compound	symmetry	system	functional	remark	result
gas-phase dissociative electron attachment e⁻ + (SiMe2OMe)2O → CH3Si(O)(CH3)OSi(CH3)2OCH3⁻ + CH3	-	parent molecule: 1,3-dimethoxytetramethyldisiloxane	ωB97M-V//ωB97X-D3(BJ)	not checked against measurements	thermochemical threshold energy at 0 K 0.61 eV
B20 CoSi	P213	N on Si's site	DFT-r2SCAN	not checked against measurements	relaxation volume 2.0 Å³; local moment on the solute 0.0 μB; change in the total moment from the defect 2.1 μB; slope of the formation energy with tensile biaxial strain in the (001) plane -38 meV/%; slope of the formation energy with tensile strain under uniaxial stress along [100] -14 meV/%
the aqueous cleavage of the Si-C bond of SiF3-CH3 (a cluster model of a low-k organosilicate) by water	-	2 further explicit waters, in pure water, associative path	B3LYP-D4/C-PCM	this method missed its lab check	Gibbs energy rise at 25 °C (between the two points that set ωB97M-V's barrier) 163.6 kJ/mol
stepped Rh(211) with one Rh atom at a depth of 4.5 Å replaced by W	-	-	RPBE on rescaled rev-vdW-DF2 geometries	the same calculation in rev-vdW-DF2 missed its lab check on pure metals	substitution energy (W taken from solid W, Rh returned to solid Rh) -0.88 eV
clean Cu(111)	-	surface Cu atom (bonded to 9 Cu, and to S of the adsorbate; 0.1 Å above the adsorbate-free surface's top heavy atom; one of 4 alike) beside reacted Me2S2 (split into 2 × CH3S (on Cu)), adsorbed at a surface density of 1.14 × 10¹⁴ per cm²	r²SCAN on r²SCAN+rVV10 geometries	other products may be lower	Bader charge of Cu (ground state) 0.11 e; Bader charge of Cu (with the core hole, counting its charge) 0.61 e
amorphous oxide with a metal composition of In:Ga:Zn = 1:1:2	-	O atom (bonded to 1 In, 1 Ga and 1 Zn; 3.20 Å from the defect) at an O vacancy holding one H (charge +1; as H on metal; the missing O was bonded to 1 In, 1 Ga and 1 Zn; nearest metals Ga at 1.6 Å, In at 2.1 Å, Zn at 2.4 Å, Zn at 3.2 Å and Zn at 3.3 Å)	DFT-r2SCAN	not checked against measurements; a learned potential made the glass; without the cell's charged background, about 0.2 eV higher per unit of positive charge; with the core hole its sign may differ	initial-state O 1s binding-energy shift (relative to its element's mean in the defect-free film) -0.28 eV; initial-state O 1s binding-energy shift (relative to the same atom without the defect) -0.02 eV
cubic Y2O3	Ia-3	vacancy on the Y sublattice (VY), charge +1, spin 1, on the Y site with 6 O at a mean 2.28 Å, about C1 symmetry, nucleus: O with 3 Y at 2.15 to 2.26 Å, 3.29 Å from the atom with the most spin	r²SCAN on HSE06 geometries	the state is in doubt	quadrupole coupling eQVzz/h of ¹⁷O -0.97 MHz; net spin on the atom (in its Voronoi cell) 0.047 electrons
barium-doped HfO2 in the polar Pca2_1 phase, Ba on 3.12% of cation sites with compensating V_O on 1.56% of O sites	-	(111)-oriented film at -3% biaxial strain, single Hf31BaO63 special quasirandom structure	DFT-PBEsol	not checked against measurements	lattice constant a 5.181 Å; lattice constant b 4.968 Å; lattice constant c 5.015 Å